DFT results

Sr2BiNbO6 (R3) was studied in DFT-r2SCAN (remark: without LO-TO splitting), where its top optical phonon equals 755 cm⁻¹.
Sr2ScAsO6 (R-3) was studied in DFT-PBEsol (remark: without LO-TO splitting), where its top optical phonon equals 791 cm⁻¹.